First-principles data

Sc$_2$ZrRe$_3$Os$_2$ in #166; r²SCAN; shear modulus: 53 GPa; Young's modulus: 148 GPa
Co$_3$PdTe$_4$ in #111; r2SCAN+rVV10; shear modulus: 20 GPa; Young's modulus: 50 GPa
CsTi$_{18}$B$_{18}$O$_6$N$_6$ in #189; r2SCAN+rVV10; shear modulus: 76 GPa; Young's modulus: 195 GPa
Li$_2$MgSnSe$_4$ in #4; r2SCAN+rVV10; shear modulus: 13 GPa; Young's modulus: 36 GPa
Ti2W3N5 in Ama2; r²SCAN; shear modulus: 260 GPa; Young's modulus: 632 GPa
TaW2Mo in Pmma; r²SCAN; shear modulus: 128 GPa; Young's modulus: 333 GPa
Hf$_2$AuC in #129; r²SCAN; shear modulus: 96 GPa; Young's modulus: 244 GPa
SrZr$_4$N$_5$ in #12; r²SCAN; shear modulus: 141 GPa; Young's modulus: 344 GPa